r²SCAN predicts that AgCrSnS4 (Imma) has an antiferromagnetic transition temperature of 101 K, a MFA critical temperature Tc of 154 K, a Curie-Weiss temperature θCW of 18 K, a total magnon bandwidth W_mag of 45 meV, a maximum spin-wave velocity of 9.3 km s⁻¹ and a spin-wave velocity along the slowest direction of 6.4 km s⁻¹. r²SCAN predicts that Hf2ZrN (Cmmm, no. 65) has a hafnium electric field gradient (Vzz) of 29.4 ×10²¹ V/m², a quadrupole asymmetry parameter for hafnium of 0.26, an unsigned quadrupole coupling constant (QCC) of Hf of 2397 MHz, a highest zero-field quadrupole resonance frequency of the Hf nuclei of 510 MHz, a zirconium electric field gradient (Vzz) of -4.42 ×10²¹ V/m² and a quadrupole asymmetry parameter for zirconium of 0.08.